When tetragonal ScAuAg (#123) is calculated with r²SCAN+SOC (remark: doubtful: it includes the strain energy of another functional's geometry), the ΔE_f is -0.6 eV per atom.

We ran PET-MAD-S 1.6 (machine-learned potential) on orthorhombic Al3InN4 (#38) and found that its transverse elastic wave velocity in the polycrystal is 4.558 km/s and its elastic Debye temperature θ_D is 659.1 K.

When Si substituting for N in Ga4NAs3 (Pm) (1 in 4) is calculated with HSE06 hybrid DFT, the computed energy gap between occupied and unoccupied states is 0.000 eV.

When a neutral vacant Ru site (Va_Ru) in tetragonal RuIr3 (#123) (Ir-rich environment, 32 atoms per supercell) is calculated with PET-OMAD-S (machine-learned potential), the ΔE_f is 2.3 eV.